First-principles data

Crystal; System; Theory; Remark; Thickness below which it is more stable than the α (corundum, R-3c) phase (at that phase's density) [nm]
free film of θ (C2/m) Al2O3; with water at a chemical potential of -1.0 eV from a free molecule's energy at 0 K, from bulk and surface energies alone; r2SCAN+rVV10; "this method missed its lab check; rough under about 2 nm"; 0.97